First-principles data

At the r²SCAN+rVV10 level, Ca6P3N (R-3) shows an elastic modulus c11 of 88.7 GPa, an elastic modulus c12 of 33.9 GPa, an elastic modulus c13 of 38.2 GPa, an elastic modulus c33 of 40.6 GPa, an elastic modulus c44 of 18.7 GPa and an elastic modulus c14 of -2.7 GPa.

According to r²SCAN+U, Mo4O11 (Pc) has a conduction-band effective mass of 1.30 mₑ.

At the r2SCAN level, ErWO₄Br (P1̄) shows a valence-band separation E_v1 − E_v2 of 0.52 eV.

At the r2SCAN level, Rh₂RuIrSe₈ (P2/m) shows a DOS at E_F of 0.69 per eV per atom.

At the r2SCAN level, Y₂Al₃Si₂ (C2/m) shows a real part ε_1 of the complex permittivity for 633 nm light of 4.2 and an ε″(633 nm) of 28.

According to r2SCAN, Na₃AuO (Pm3̄m) has a valence-band separation E_v1 − E_v2 of 0.22 eV.

At the r²SCAN with spin–orbit coupling level, Mg3(PO4)2·8H2O (C2/m) shows a valence-band spin splitting of 0.00 meV, a linear-in-k valence-band spin-splitting parameter of 0.00 eV Å, a spin-splitting energy ΔE (CB) of 0.00 meV and a linear spin-splitting coefficient of the conduction band of 0.00 eV Å.

At the r2SCAN level, Ta₈Au (I4/mmm) shows a real part ε_1 of the complex permittivity for 633 nm light of -6.2 and an ε″(633 nm) of 22.

At the r²SCAN+rVV10 level, Ba₂Sn₃S₈ (C2/m) shows an average volume per atom of 27.4 Å³/atom.

At the r²SCAN+rVV10 level, CsFeTiSe₃ (P2₁/m) shows a Se 4p PDOS per atom integrated over occupied states of 4.8 and a selenium 4p band centre (filled states only, Fermi level at zero) of -3.51 eV.

According to r2SCAN, NiPtSb₄ (P2/m) (remark: metallic, and in good metals electrons carry most of the heat) has a bulk modulus divided by modulus of rigidity of 2.00, a longitudinal sound velocity v_L of 4.34 km s⁻¹, a sound velocity v_T (shear mode) of 2.38 km s⁻¹, an average acoustic velocity of 2.65 km s⁻¹, a Debye temperature of 279 K and a minimum phonon thermal conductivity of 0.63 W/(m K).

At the r²SCAN+rVV10 level, AgTeCl₅ (Cc) shows an electric field gradient V_zz at Ag of -7.30 ×10²¹ V/m², an EFG asymmetry (Ag) of 0.49, an electric field gradient V_zz at Te of -17.9 ×10²¹ V/m² and an EFG asymmetry (Te) of 0.34.

According to r²SCAN+U, KVMoF₆ (P312) has a K 3p PDOS per atom integrated over occupied states of 6.0, a mean energy of the filled potassium 3p states measured from the valence band edge of -13.43 eV, a V 3d PDOS per atom integrated over occupied states of 3.4, a mean energy of the filled vanadium 3d states measured from the valence band edge of -0.71 eV, a Mo 4d PDOS per atom integrated over occupied states of 3.8 and a mean energy of the filled molybdenum 4d states measured from the valence band edge of -4.29 eV.

At the r²SCAN shifted to the HSE06 gap with spin–orbit coupling level, C₁₂H₁₂BiCl₃N₂ (P1̄) shows a threshold energy for direct absorption of 1 per micrometer of 4.08 eV, a computed offset of the absorption onset above the band gap of 0.03 eV, a threshold energy for direct absorption of 10 per micrometer of 4.11 eV, an α_dir(589 nm) of 0.00 per μm and a theoretical maximum power conversion efficiency of a 0.5 μm thick solar cell from direct absorption of 0.0 %.

At the r2SCAN level, Sr₃Ni₆Sb₄P₂ (Immm) shows an interband imaginary permittivity ε″ at 0.5 eV of 46, an interband imaginary permittivity ε″ at 0.75 eV of 29, an interband imaginary permittivity ε″ at 1 eV of 22, an interband imaginary permittivity ε″ at 1.25 eV of 25, an interband imaginary permittivity ε″ at 1.5 eV of 19 and an interband imaginary permittivity ε″ at 2 eV of 12.

According to r2SCAN, La5CoGa2 (Pbam) has a formation energy from the elements of -0.37 eV/atom.

At the r²SCAN with spin–orbit coupling level, PbS (P2₁/m) shows a valence-band spin splitting of 0.00 meV, a linear-in-k valence-band spin-splitting parameter of 0.00 eV Å, a spin-splitting energy ΔE (CB) of 0.00 meV and a linear spin-splitting coefficient of the conduction band of 0.00 eV Å.

According to r2SCAN, MgRh6In5 (Cmmm) has a rhodium 4d density of states at the Fermi energy per eV per rhodium atom of 0.26, an indium 5s density of states at the Fermi energy per eV per indium atom of 0.010 and an indium 5p density of states at the Fermi energy per eV per indium atom of 0.13.

At the r²SCAN+U level, DyCrTeO₆ (P3̄1c) shows a mean Bader charge on dysprosium atoms of 2.33 e, a mean Bader charge on chromium atoms of 1.89 e, a mean Bader charge on tellurium atoms of 3.44 e and a mean Bader charge on oxygen atoms of -1.28 e.

At the r2SCAN level, SrZn₂InGe (I4mm) shows an ω_p of 4.73 eV, a v_F,rms of 9.22 ×10⁵ m/s, an electrical resistivity times electron MFP of 21.5 ×10⁻¹⁶ Ω m², a lowest free-carrier plasma energy of 3.04 eV, a highest plasma frequency ω_p in any direction of 5.37 eV and a ρ × λ (best axis) of 17.0 ×10⁻¹⁶ Ω m².

At the r²SCAN+rVV10 level, Cs₃RbNp₂Se₆ (C2/m) shows an average volume per atom of 35.3 Å³/atom.

At the r²SCAN+rVV10 shifted to the HSE06 gap level, C₁₅H₁₅N₃O₅Zn (P1̄) shows a static refractive index n(0) of 1.76, an electronic dielectric constant of 3.08, a real part of the complex refractive index at 589 nm of 1.80, a double refraction at long wavelengths of 0.330, a birefringence Δn at 589 nm of 0.384 and a constringence of 22.

According to r2SCAN, Sc8C2N3 (C2/m) has a DOS at E_F of 0.31 per eV per atom.

According to r2SCAN, SrCoC (P2₁/c) has a rigidity modulus of 43.9 GPa, an elastic modulus of 113 GPa, a Poisson's ratio ν of 0.29, a ρ of 5.49 g/cm³, a hydrostatic bulk modulus of 78.9 GPa and a universal anisotropy index A^U of 1.7.